adsorbed acetic acid on the bare (110) surface of molybdenum, adsorbed without dissociation, 0.89/nm²; vdW-DF2; shortest bond from adsorbate C to surface Mo 2.26 Å